Calculations on the (100) surface of RuPb2 (P4_2/mnm) (16.8-Å-thick slab) with PW91 (remark: doubtful: it includes the strain energy of another functional's geometry) yield a surface energy of 0.90 J/m2.

Experiment gives SiO2 (amorphous) a mean surface energy of 0.259 J/m² (296 K, surface enthalpy, dried precipitated silica gel, heat of solution calorimetry). With PBE+D3, we obtain for the (100) surface of α-cristobalite SiO2 (P43212) (7.6 Å film) a surface energy of 0.88 J/m2.

Calculations on the (0001) surface of α-quartz GeO2 (P3221) (5.8 Å film) with PBE+D3(BJ) (remark: doubtful: it includes the strain energy of another functional's geometry) yield a surface energy of 1.68 J/m2.

With PET-OMAD-S (machine-learned potential), we obtain for the (11-20) surface of Au2AgSn (P-6m2) (6.2-Å-thick slab) a surface energy of 0.77 J/m2.

Calculations on the (010) surface of GeSiO4 (Cmmm) (15.3-Å-thick slab) with LDA (remark: doubtful: it includes the strain energy of another functional's geometry) yield a surface energy of 1.44 J/m2.

Calculations on the (0001) surface of β-Sn3N4 (P63/m) (6.9 Å film) with PBEsol yield a surface energy of 1.38 J/m2.

Calculations on the (11-20) surface of TaP (P-6m2) (11.5-Å-thick slab) with LDA (remark: doubtful: it includes the strain energy of another functional's geometry) yield a surface energy of 2.94 J/m2.

With LDA, we obtain for the (11-20) surface of Hg4ZnS5 (R3m) (4.2 Å film) (remark: doubtful: it includes the strain energy of another functional's geometry) a surface energy of 0.29 J/m2.